Simulation summary

## TiGeSi2N4O2 (P1)
HSE06 hybrid DFT results
remark: doubtful: it includes the strain energy of another functional's geometry
alloy formation enthalpy from the P21 parent compounds GeSiN₂O and TiSiN₂O: 13.67 meV/atom